Simulation summary

Hf4C3N(1 0 0) surface (space group Pm-3m) by RPBE => adsorption energy of N by RPBE 0.21 eV
Nb4Ta14KSe4 (space group P4/mmm) by r²SCAN => mean surface energy of the equilibrium shape 0.68 J/m², share of the equilibrium shape on its main form of face 74 %, flatness of the equilibrium shape 5.34, elongation of the equilibrium shape 1, sphericity of the equilibrium shape 0.59, formation energy of a 5 nm particle -0.203 eV per atom
NiNa2O3 (space group Fddd) by r2SCAN+U => shear modulus 82 GPa, Young's modulus 200 GPa
BaSnGe (space group P3m1) by r²SCAN => net magnetic moment 0.00 μB/atom
SnIn2AcBa4O10 (space group P4/mmm) by r²SCAN => formation energy -2.56 eV/atom
SnK2Te5 (space group I4/mcm) by HSE06 => calculated least direct gap 1.05 eV, calculated band gap with spin-orbit coupling 0.96 eV
Au2ZrHf(0 0 1) surface (space group P4mm), slab: large by learned potential, on a structure that it relaxed and DFT didn't => adsorption energy of H by a learned potential, on a structure that it relaxed and DFT didn't 0.00 eV, adsorption energy of OH by a learned potential, on a structure that it relaxed and DFT didn't -0.60 eV, adsorption energy of H less that of OH by a learned potential, on a structure that it relaxed and DFT didn't 0.60 eV
Ba24AuZr5O36 (space group P1) by r2SCAN0 => density 6.16 g/cm³, energy above competing phases 89 meV/atom
AlPt5Si(1 1 1) surface (space group P4/mmm) by r²SCAN => work function 5.13 eV
InAuY2 (space group Fm-3m) by r²SCAN => net magnetic moment 0.00 μB/atom
SnCa2GeTe4 (space group R-3m), H_i defect by the study of a defect (r2SCAN, against HSE06's band edges) => defect's formation energy in mid-gap, under the growth that favours it 1.29 eV
Ir2Sr5O9 (space group P321) by r²SCAN => formation energy -2.28 eV/atom
AlSiTe (space group R-3m) by an optimally tuned hybrid (PBE-based) => tuned share of exact exchange at short range 21.0 %, spread of the Wannier function that it's tuned on 2.34 Å²
Li3Ga2N3 (space group P3m1) by HSE06 => calculated band gap 2.46 eV
NiCeLa2O6 (space group P4/mmm) by r2SCAN+U => largest atomic moment 1.59 μB, magnetisation 0.00 T, lead of parallel spins over the best other order -133 meV per magnetic atom
V4CdMg3F16 (space group Imm2), element: V by r2SCAN+U+V => mean U by linear response in r2SCAN 5.73 eV, mean V to the ligands by linear response in r2SCAN 1.63 eV
β-YF3-type LuF3 by r²SCAN => shear modulus 45 GPa, Young's modulus 113 GPa
SbB3S6 (space group R3) by r2SCAN+rVV10 => net magnetic moment 0.00 μB/atom
Al2Zn3IrNi6 (space group P1) by r²SCAN => shear modulus 80 GPa, Young's modulus 210 GPa
orthorhombic YF3 (space group Pnma) by r²SCAN => net magnetic moment 0.00 μB/atom
Ca3B2N4 (space group Cmce) by r²SCAN => shear modulus 48 GPa, Young's modulus 123 GPa
Th3YCa2Sb6 (space group C2/c) by r²SCAN => formation energy -1.24 eV/atom
RaSi5PN9 (space group Cm) by r²SCAN => net magnetic moment 0.00 μB/atom
GaInN2 (space group P-4m2) by r²SCAN => formation energy -0.32 eV/atom